DFT results

ordered GaAs0.25P0.25Sb0.5 (No. 2) by vdW-DF2 (remark: doubtful: it includes the strain energy of another functional's geometry) -> energy of mixing ΔE_mix (reference states: Ga2PSb and Ga2AsSb, both in space group C2/m) 4.750 meV per atom